Formula; Space group; System; Method; Result
Ca3GaO; Pm-3m, cubic; -0.8% (001) biaxial strain; r²SCAN; density of states within about 0.2 eV of the Fermi level 0.653 states/eV per atom
CaCd2Ag2; I4/mmm; on the lattice of CaAu2Ag2; GGA-PBEsol; "density of states within about 0.2 eV of the Fermi level 0.454 states/eV per atom; Drude plasma energy (mean over directions) 6.475 eV; Drude plasma energy (in the basal plane) 6.325 eV; Drude plasma energy (along c) 6.767 eV; resistivity times mean free path, ρλ (mean over directions) 10.63 10⁻¹⁶ Ω m²; resistivity times mean free path, ρλ (in the basal plane) 10.93 10⁻¹⁶ Ω m²"